Simulation summary

* TiFePd2 [I4/mmm]: GGA-PBEsol (remark: without LO-TO splitting) highest Γ-point phonon frequency 241 cm-1
* intermetallic MnNi2 [C2/m]: PET-OMat-S (machine-learned potential) (remark: without LO-TO splitting) highest Γ-point phonon frequency 304 cm-1
* XeF4 [I4/m]: HSE06+D3 (remark: without LO-TO splitting) highest Γ-point phonon frequency 572 cm-1
* intermetallic Mg4PdHg2 [R-3m]: MACE-MPA-0 (machine-learned potential) (remark: without LO-TO splitting) highest Γ-point phonon frequency 217 cm-1
* Ba10N4SeS3 [P1]: GGA-PBEsol (remark: without LO-TO splitting) highest Γ-point phonon frequency 381 cm-1
* BaSiS3 [C2/m]: PET-OMat-S (machine-learned potential) (remark: without LO-TO splitting) highest Γ-point phonon frequency 568 cm-1
* MoHfCN [P3m1]: PET-OMat-S (machine-learned potential) (remark: without LO-TO splitting) highest Γ-point phonon frequency 715 cm-1
* cubic Laves phase Ir2Ca: GGA-PBEsol (remark: without LO-TO splitting) highest Γ-point phonon frequency 237 cm-1
* BaGa2PbO6 (barium gallium lead oxide) [R-3]: N12 (remark: without LO-TO splitting) highest Γ-point phonon frequency 545 cm-1
* WNbS3Se [P3m1]: rVV10 (remark: without LO-TO splitting) highest Γ-point phonon frequency 391 cm-1
* intermetallic WCo2Ni [P4/mmm]: BEEF-vdW (remark: without LO-TO splitting) highest Γ-point phonon frequency 250 cm-1
* intermetallic Li2ThBi2 [P-3m1]: PET-OMat-S (machine-learned potential) (remark: without LO-TO splitting) highest Γ-point phonon frequency 280 cm-1
* Pb2AgCuS2F2 [P-4m2]: GGA-PBEsol (remark: without LO-TO splitting) highest Γ-point phonon frequency 276 cm-1
* C4H6N2Te2Ge [Pmmn], at 4 GPa: r²SCAN+D3(BJ) (remark: without LO-TO splitting) highest Γ-point phonon frequency 3173 cm-1
* C4H7I2NS2 [Cc], +1.6% uniaxial strain along [010]: GGA-PBEsol (remark: without LO-TO splitting) highest Γ-point phonon frequency 3053 cm-1
* Ru2Mn2Ti2ZrHf [P-4m2]: SevenNet-l3i5 (machine-learned potential) (remark: without LO-TO splitting) highest Γ-point phonon frequency 258 cm-1
* AgCd2GaS4 [I-42m]: PET-MAD-S 1.6+D3(BJ) (machine-learned potential) (remark: without LO-TO splitting) highest Γ-point phonon frequency 343 cm-1
* MgLaPtIn3 [Pmma]: MACE-MPA-0 (machine-learned potential) (remark: without LO-TO splitting) highest Γ-point phonon frequency 313 cm-1
* C38H40Cl6N6O2S2 [P-1]: PET-OMAD-S+D3(BJ) (machine-learned potential) (remark: doubtful: the cell isn't fully relaxed; without LO-TO splitting) highest Γ-point phonon frequency 3082 cm-1
* C4H8N2OS [P2_1/c], at 2 GPa: HSE06+D3(BJ) (remark: without LO-TO splitting) highest Γ-point phonon frequency 3583 cm-1
* intermetallic Fe3GaZn2 [P4/mmm]: r²SCAN (remark: without LO-TO splitting) highest Γ-point phonon frequency 244 cm-1
* SbInO3 [Pnma]: GGA-PBEsol (remark: without LO-TO splitting) highest Γ-point phonon frequency 582 cm-1
* InCu2BTe4 [I-4]: SevenNet-0 (machine-learned potential) (remark: without LO-TO splitting) highest Γ-point phonon frequency 466 cm-1
* Cr6AlP (chromium aluminum phosphide) [Pm-3]: SevenNet-l3i5 (machine-learned potential) (remark: without LO-TO splitting) highest Γ-point phonon frequency 414 cm-1
* intermetallic Co2NiAg [P2_1/m]: EAM (force field) (remark: without LO-TO splitting) highest Γ-point phonon frequency 274 cm-1
* Al3ScBN5 [Cm]: PET-OMat-S (machine-learned potential) (remark: without LO-TO splitting) highest Γ-point phonon frequency 872 cm-1
* Na4SeO5 [I4]: GGA-PBEsol (remark: without LO-TO splitting) highest Γ-point phonon frequency 726 cm-1
* LaAuSe2 (lanthanum gold selenide) [Pnnm]: MACE-MPA-0 (machine-learned potential) (remark: without LO-TO splitting) highest Γ-point phonon frequency 215 cm-1
* MnCo15 [Pm-3m]: SevenNet-l3i5 (machine-learned potential) (remark: without LO-TO splitting) highest Γ-point phonon frequency 270 cm-1
* Hg3Mg3S4Te2 [P3m1]: MACE-MPA-0 (machine-learned potential) (remark: without LO-TO splitting) highest Γ-point phonon frequency 314 cm-1
* ErPS4 [I4_1/amd]: MACE-MPA-0 (machine-learned potential) (remark: without LO-TO splitting) highest Γ-point phonon frequency 486 cm-1
* SnHgCu2SeS2Te [Cm]: GGA-PBEsol (remark: without LO-TO splitting) highest Γ-point phonon frequency 293 cm-1